Fe5B2P (I4/mcm) by r2SCAN meta-GGA => shear modulus 123 GPa, Young's modulus E 308 GPa
Sc3O4Br (Cmcm) by the study of doping limits (r2SCAN, against HSE06's band edges) => n-type dopability limit below the conduction-band minimum (CBM) -0.06 eV, p-type doping limit above the VBM 0.77 eV, lower of the n-type and p-type doping limits -0.06 eV